Simulation summary

GdYCu2O4 (space group R-3m) by DFT-HSE06 => calculated minimum direct band gap 4.00 eV, calculated SOC-corrected band gap 3.87 eV
MgNb2O4 (space group Pnnm) by r²SCAN+U => calculated minimum direct band gap 1.68 eV
tetragonal KSn2Br5 (space group I4/mcm, no. 140) by DFT-HSE06 => calculated minimum direct band gap 3.15 eV
Ba6CoIn2Ta3O18 (space group R-3m) by DFT-HSE06 => calculated minimum direct band gap 4.78 eV, calculated SOC-corrected band gap 4.78 eV